{"formula": "cubic strontium ferrate(IV)", "xc": "PBEsol", "unit-cell parameter a [Å]": 3.795, "crystallographic density Dx [g/cc]": 5.816, "mean NN distance [Å]": 2.055, "experiment": "a = 3.85 Å (perovskite), density 5.488 g/cm³ (perovskite, from unit-cell volume)"}
{"formula": "TaMo7", "sg": "P2/m", "xc": "PBE", "average DOS within approximately ±0.2 eV of the Fermi level [states/eV per atom]": 0.570}
{"formula": "PbCdSSe", "sg": "P4/mmm", "xc": "AM05", "formation enthalpy [eV atom⁻¹]": -0.4}
{"formula": "brookite titanium dioxide", "sg": "Pbca", "case": "under biaxial strain of -4.5% in the (001) plane", "xc": "HSEsol", "computed minimum vertical band gap [eV]": 3.694, "experiment": "unstrained TiO2 (brookite, Pbca): band gap 3.2 eV"}
{"formula": "Pb4SSeTe2", "sg": "R3m", "case": "+3% biaxial strain in the (0001) plane", "xc": "HSE06", "remark": "doubtful: the step to a band edge, which was taken from another method's bands, may not hold here", "computed minimum vertical band gap [eV]": 0.827}
{"formula": "KMgHBr2", "sg": "Pmmm", "xc": "PBEsol", "static k value": 9}
{"formula": "HfGe2SiO8", "sg": "Pmmm", "xc": "LDA", "mean atomic volume [Å³/atom]": 10}
{"formula": "Li2Mg3As2Se", "sg": "P4/mmm", "xc": "PET-OMAD-S (machine-learned potential)", "mean atomic volume [Å³/atom]": 18}